compound; space group; functional; result
Co₃InC; Pm3̄m, No. 221; HSE12s; density of states within about 0.4 eV of the Fermi level 0.408 states/eV per atom
ordered ZrVSn₀.₅Ge₀.₅; Imma, No. 74; r²SCAN; "density of states within about 0.4 eV of the Fermi level 0.505 states/eV per atom; shear modulus (Hill average) 49.13 GPa; Young's modulus (Hill average) 131.9 GPa; highest zone-centre vibration of the computed cell 290.1 cm⁻¹; energy of mixing from ZrVSn and ZrVGe in the P4/nmm structure 30.33 meV/atom; Poisson's ratio (Hill average) 0.342"
La2Ni8SiGe; Immm; r2SCAN+rVV10; density of states within about 0.4 eV of the Fermi level 0.598 states/eV per atom
ordered Hf₀.₅Zr₀.₅Se₀.₇₅S₀.₅Te₀.₇₅; Pm, No. 6; vdW-DF-cx; density of states within about 0.4 eV of the Fermi level 0.201 states/eV per atom